Computed values

transition-state theory on r2SCAN+rVV10 predicts that the reaction O-[C4H12NSi]* + HfCp(OMe)3 → O-Hf(C5H5)(OMe)2* + [C4H12NSi]OMe (HfCp(OMe)3 = (cyclopentadienyl)trimethoxohafnium) at a full inhibitor layer of bis(dimethylamino)dimethylsilane (bound by SiMe2(NMe2)2 + H* → SiC4H12N* + C2H7N; 2.1 per nm²) on amorphous SiO2 with 4.1 OH per nm² (1.45 nm² cell, gas at 10 Pa) (remark: not checked against measurements; an unconfirmed saddle; one patch of a glass that a learned potential made; the separated products may be too high; the slab has a lower form; with estimated vibrations) has a lg(r_net / s⁻¹) per site, competing pathways excluded, T = 150 °C of -16.4, a lg(r_net / s⁻¹) per site, competing pathways excluded, T = 250 °C of -14.4 and a lg(r_net / s⁻¹) per site, competing pathways excluded, T = 350 °C of -13.1. B2GP-PLYP-D3(BJ)//ωB97X-D3(BJ) gives the gas-phase dissociative electron attachment e⁻ + Ge(OEt) → Ge + OEt⁻ (remark: not checked against measurements; an atom's spin-orbit lowering may be too small) an E_th (thermochemical, 0 K) of 2.14 eV. r2SCAN ΔSCF predicts that a Zn atom (neighbours O at 1.98, 1.99 and 1.99 Å; H at 1.63 Å; nearest metal Zn at 2.86 Å; 1.63 Å from the defect) at interstitial H (charge -1; as H on metal; nearest metals Zn at 1.6 Å, Zn at 1.7 Å, Zn at 2.9 Å, In at 2.9 Å and Ga at 3.0 Å) in a-In–Ga–Zn–O with cation ratio In:Ga:Zn = 5:1:3 (remark: not checked against measurements; a learned potential made the glass; usually not the lowest form at this charge; without the cell's charged background, about 0.2 eV higher per unit of positive charge) has a Zn 2p core-level shift (CLS) from the mean Zn binding energy in the pristine film of -0.11 eV. hybrid DFT (HSE06) gives O interstitial near the amorphous Al2O3/amorphous InGaZnO4 interface (0.8 Å into the amorphous InGaZnO4 from interface 1, bonded to 1 O at charge +2, bonded to 1 Al + 1 Ga + 1 Zn at charge -2) (remark: one site in one model; this method missed its lab check; includes rebonding) a mass-weighted distortion ΔQ (+2/+1) of 9.1 amu^½ Å. rev-vdW-DF2 gives the band of the N-H stretch of hydrogen-bonded NH bonded to two Si (2 modes per cell) on amorphous Si3N4 with 4.3 NH2 and 4.3 NH per nm² (1.2 nm² cell) (remark: such values missed their lab check in r2SCAN+rVV10; one small patch, and a learned potential made the glass) a mean harmonic wavenumber weighted by IR intensity of 3318 cm⁻¹. rev-vdW-DF2 gives BF2(ads) on Rh(211) a Bader net charge Q_ads of -0.11 e, a change in work function due to adsorption of one adsorbate per 1.07 nm² of 0.30 eV and a highest harmonic vibrational frequency of the adsorbate of 1135 cm⁻¹. DFT (r2SCAN) gives oxygen vacancy in amorphous In–Ga–Zn–O (In:Ga:Zn = 1:3:6) (remark: a learned potential made the glass; not checked against measurements) a standard deviation over sites of the lowest single-hop vacancy migration barrier, charge +2 of 0.26 eV. transition-state theory on HSE06-D3(BJ)//r2SCAN+rVV10 with a CCSD(T) cluster correction predicts that the reaction CH3* + H* → CH4(g) (recombinative desorption) at two top atoms that surface each other across a trough (Si-CH3 and Si-H) on H/Si(110) surface, H-covered everywhere but the reaction site (surface cell area 1.25 nm²) (remark: r2SCAN+rVV10 missed its lab check on barriers) has a log k (base 10, s⁻¹) relative to the beginning of the reaction pathway, T = 400 °C of -10.9, a log k (base 10, s⁻¹) relative to the beginning of the reaction pathway, T = 600 °C of -5.3, a log k (base 10, s⁻¹) relative to the beginning of the reaction pathway, T = 800 °C of -1.8 and a log k (base 10, s⁻¹) relative to the beginning of the reaction pathway, T = 1000 °C of 0.6. HISS predicts that an Ir_i center in monoclinic HfO2 (M_tot = 1 μ_B at q = 0, M_tot = 0 μ_B at q = -1, metastable state at q = -1) (remark: one charge is never the lowest (negative U); from an extrapolated curve; such barriers missed their lab check, and real ones can be far lower) has a classical electron-capture energy barrier from the crossing of the configuration-coordinate curves, initial charge 0 of 0.02 eV. optB88-vdW//rev-vdW-DF2 predicts that the reaction Ru(acac)3* → Ru(CH3C(O)CHC(CH2)O)(acac)2* + H* on Ru(0001) precovered with 12.6 Si per nm² (1.59 nm² cell, acac: acetylacetonate) (remark: the same calculation in rev-vdW-DF2 missed its lab check on clean surfaces' barriers; the layer has a lower arrangement that the search missed; the barrier may be far too high, as the path may not begin at the reactant's lowest pose; the surface itself rearranges; the layer rearranges into a lower form than its reference; the search may have missed a lower arrangement of the layer; only an estimate, as no saddle converged) has a transition-state energy referenced to the vapor-phase reactant of -0.62 eV. scalar-relativistic r2SCAN predicts that an isolated neutral Si–Sn atom pair (lowest electronic state found, classical scattering, repulsive part of the potential, Sn projectile on a stationary Si target, lab-frame energy) (remark: not checked against measurements; the basis may hold a barely bound electron too tightly) has a nuclear stopping cross section at 15680 eV of 2830 eV Å². one-shot HSE06 on r2SCAN+rVV10 orbitals and geometries gives a free-standing (001) film of 6 cation layers cut from tetragonal (P42/nmc) ZrO2 (indexed on a 3.6 × 3.6 × 5.2 Å cell, with 2 NH3 taken up on each face per 26 Å² cell) (remark: not checked against measurements; it may have no barrier to the lower form; sensitive to the arrangement of H; only metastable; the k-mesh can miss a band edge) an ionization energy averaged over both surfaces of 5.22 eV. optB88-vdW on rev-vdW-DF2 geometries gives an ordered monolayer of the phosphonic acid C10H6F17O3P (R-PO(OH)2 → RPO3H* + ½ H2, R = 1H,1H,2H,2H-perfluorodecyl) on clean W(110) single-crystal surface (areal density 2.36 nm⁻², 1-molecule supercell) (remark: this kind of calculation missed its lab check; such changes were mostly too negative; noisy by about 0.05 eV) a work function change upon coating of -1.87 eV. r2SCAN+rVV10 gives wurtzite GaN with 16.7% Zn and 16.7% Sn on the cation sublattice (fully relaxed, single Ga32Zn8Sn8N48 SQS) a ρ of 6.310 g/cm3, an effective polar phonon frequency for E ⊥ c of 511 cm⁻¹ and a c-axis effective polar phonon wavenumber of 490 cm⁻¹. dielectric-dependent range-separated hybrid r2SCAN gives NH on Se's site in free-standing monolayer 1T-PtSe2 a q at E_F = E_VBM + E_g/2 of 0.00 e and a unique stable charge state of 0.00 e. ωB97M-V//ωB97X-D3(BJ) gives the gas-phase dissociative electron attachment e⁻ + BH2Et → BH2⁻ + C2H5 (remark: not checked against measurements; a ground state's spin is unsure) an E_th (thermochemical, 0 K) of 4.14 eV. RPBE//rev-vdW-DF2 predicts that the reaction Ir(CH2CHCHCH2)(Cp)* → Ir(CH2CHCHCH2)* + (Cp)* on Ir(111) (remark: this method puts whole depositions too far uphill) has a reaction energy at infinite separation of the adsorbed species of -2.20 eV. r2SCAN with semicore states gives a Ga atom (bonded to 4 O at 1.82 to 1.94 Å) in underdense amorphous InGaZnO4 of density 4.75 g/cm³ (non-defective cell, melt-quench realization 4) (remark: such values missed their lab check; a learned potential made the glass; the sign means little, as η is near 1) a C_Q (e²qQ/h) of ⁷¹Ga of -22.4 MHz. r2SCAN molecular dynamics predicts that the Al PKA in AlN (#186) (wurtzite structure, bonded to 4 N, 192-atom cell at 0 K, kicked along [0.78 0.11 -0.89 -1], 52° from pointing at a bonded neighbour, on a line that passes 1.0 Å from the Al atom 4.2 Å ahead, one trajectory after a recoil of 42.8 eV) has a residual Al vacancy count of 1, a residual N vacancy count of 0.00, a final count of defect atoms (interstitials + shifted atoms + antisites) of 1, a number of replacement atoms (excluding antisites) of 0.00 and a final displacement of the primary knock-on atom of 4.4 Å. scalar-relativistic r2SCAN predicts that an isolated neutral N–Rb atom pair (lowest-lying state found, measured from the free-atom dissociation limit) (remark: not checked against measurements) has a V(r = 0.15 Å) of 8686.9 eV, a V(r = 0.2 Å) of 5034.6 eV, a V(r = 0.25 Å) of 3258.3 eV, a V(r = 0.3 Å) of 2185.1 eV, a V(r = 0.35 Å) of 1496.8 eV and a V(r = 0.4 Å) of 1054.3 eV. HSE06-D3(BJ)//r2SCAN+rVV10 predicts that a neutral In atom on Al's site in clean AlN(0001)-2×2 with Al adatoms (1.00 nm² cell) (remark: its k-points omit Γ, so the gap may be too wide) has a calculated gap of the thin slab with its surface states (with In in the fifth atomic layer) of 1.83 eV, a highest occupied level of the slab (with In in the fifth atomic layer, relative to vacuum) of -4.62 eV and a lowest unoccupied level of the slab (with In in the fifth atomic layer, relative to vacuum) of -2.79 eV. LC-ωPBE-D3(BJ)/SMD//B3LYP-D4 predicts that the Si(OH)3-OB(OH)2 + H3PO4 reaction in water (Si–O cleavage, borosilicate glass cluster model) (associative attack at 1 molar etchant, with 3 more water molecules included explicitly) (remark: this method missed its lab check; the change with temperature is unreliable) has a base-10 logarithm of the per-bond Eyring rate in s⁻¹ at 80 °C and an etchant concentration of 1 mol L⁻¹ of 2.2 and a base-10 logarithm of the per-bond Eyring rate in s⁻¹ at 160 °C and an etchant concentration of 1 mol L⁻¹ of 2.1. r2SCAN+rVV10 predicts that one HF molecule in phosphosilicate glass (P/Si molar ratio 0.125, simulated as Si32P4O74) (single-cell bottleneck in a ring containing 6 silicon, 2 phosphorus and 8 oxygen atoms, center-to-nearest-atom distance 2.18 Å in the pristine glass, closest approach 1.66 Å between H and O) (remark: not checked against measurements; the glass is a bond-switching model) has an activation energy of permeability (peak of the lowest-barrier path across the glass, gas-phase reference) of 0.09 eV, a diffusion energy barrier ΔE_diff (top of the easiest pathway through the glass, with the lowest-energy site as zero) of 0.81 eV and a zero-point energy correction to the permeation barrier of 0.08 eV. optB88-vdW//rev-vdW-DF2 gives Al(CH3)2* + TaCl5* -> Al(CH3)2Cl* + TaCl4* on Al-terminated Al3Ta (110) (remark: the same calculation in rev-vdW-DF2 missed its lab check) an activation energy E_a (reference: reactants adsorbed separately) of 0.01 eV.